{"formula": "Pnma MoGe2(001) on Fm-3m TaN(100)", "xc": "r2SCAN+rVV10", "work of separation [J/m²]": 2.59, "shortest distance across [Å]": 2.20, "contact potential [eV]": 1.18}
{"formula": "RuIn3(101) (P4_2/mnm) on an AlInAs2(100) (P-4m2) [zincblende (110)] substrate", "xc": "r2SCAN+rVV10", "work of separation [J/m²]": 1.35, "shortest distance across [Å]": 2.41, "interface dipole [eV]": -0.507}